First-principles data

| crystal | space group | case | method | remark | Seebeck coefficient at 900 K (doping 1e+18 per cm³) [μV/K] | Seebeck coefficient at 900 K (doping 1e+19 per cm³) [μV/K] | Seebeck coefficient at 900 K (doping 1e+20 per cm³) [μV/K] | Seebeck coefficient at 900 K (doping 1e+21 per cm³) [μV/K] |
|---|---|---|---|---|---|---|---|---|
| Bi2MgPtO6 | P21/c, monoclinic | mobile holes (h⁺) | r²SCAN+SOC | - | 807 | 610 | 412 | 218 |
| thorium titanate (ThTi2O6) | C2/c, monoclinic | mobile holes (h⁺) | r²SCAN+SOC | - | 843 | 645 | 446 | 248 |
| Ba2CuO2Br | R-3m, rhombohedral | mobile holes (h⁺) | HSE06+SOC | The holes are so heavy that they may hop rather than move in bands, which the calculation assumes | 875 | 677 | 478 | 278 |
| Sc2TeSe2 | Immm, orthorhombic | mobile holes (h⁺) | HSE06+SOC | - | 527 | 337 | 184 | 95 |